Computed values

Formula & Symmetry & System & Theory & Remark & Substitution energy [eV] \\
\hline
rhombohedral Y$_2$PtNiBi$_2$ intermetallic & R3m & Au atom occupying a Ni lattice site, 1/4 substitution & r2SCAN & doubtful: it includes the strain energy of another functional's geometry & 0.09 \\
monteponite (CdO) & - & P atom occupying an O lattice site, 1/16 substitution & LDA & doubtful: it includes the strain energy of another functional's geometry & 4.48 \\
Li4PtPdGa2 & R3m & Si substituting for Ga (next to 4 Li, 1 Pd and 3 Pt), 1 in 8 & PET-MAD-S 1.6 (machine-learned potential) & - & -0.14 \\
tetragonal iridium palladium germanide IrPdGe & P4/nmm & Bi atom occupying a Ge lattice site, 1/8 substitution & optB88-vdW & doubtful: it includes the strain energy of another functional's geometry & 1.34 \\
BiGeSbSe$_4$ & - & Mg atom occupying a Sb lattice site in a sheet, 1/4 substitution & SevenNet-l3i5 (machine-learned potential) & - & -2.00 \\
monoclinic Ge$_2$STe & Cm & In atom occupying a Ge lattice site (site 1 of 2), 1/18 substitution & PET-OMat-S (machine-learned potential) & - & -0.22 \\
monoclinic CGe$_2$Si$_3$ & Cm & B atom occupying a C lattice site (site 1 of 2), 1/6 substitution & optB88-vdW & doubtful: it includes the strain energy of another functional's geometry & -1.12 \\
CsCdBr3 & P63/mmc & Al substituting for Cd, 1 in 6 & PBEsol & - & 0.63 \\